* PrNi₄B (P6/mmm, no. 191): DFT-r2SCAN atomic volume 13 Å^3/atom
* trirutile MgTa₂O₆: DFT-HSE06 position of the strongest Raman peak above 50 cm⁻¹ (HSE06) 704 cm^-1, dS/dΩ of the strongest Raman line with ω > 50 cm⁻¹ (HSE06) 122.4 10⁻⁹ per cm and steradian, total Raman scattering efficiency above 50 cm⁻¹ (HSE06, LO modes excluded) 420.1 10⁻⁹ per cm and steradian, fraction of the total integrated Raman intensity in the strongest peak (HSE06) 29 %, highest Γ-point phonon frequency without LO–TO splitting (HSE06) 903 cm^-1
* TaSb (P2₁3, no. 198): DFT-r2SCAN net spin moment 0.0 μB per atom
* (20-1) Zr₂CuGe₂ surface (C2/m, no. 12): DFT-r2SCAN WF 4.4 eV
* (101) NiRhGe surface (Pnma, no. 62), non-spin-polarized: DFT-r2SCAN surface energy σ 1.9 J m-2
* Pd₅Al₂Si (Pbam, no. 55), Fᵢ defect: DFT (LDA) F binding energy (one added atom) 1.03 eV, volume change on inserting one F atom 13.9 Å^3, change in total magnetic moment of the cell on adding one F atom 0.00 Bohr magnetons
* NaCuIn₂Te₄ (I-4, no. 82): DFT-r2SCAN r2SCAN high-frequency relative permittivity 8.72
* HfGe (Pnma, no. 62): DFT-PBEsol ρ 11.71 g cm⁻³, energy relative to competing phases -1 meV/atom, total DOS at the Fermi energy 0.18 per eV per atom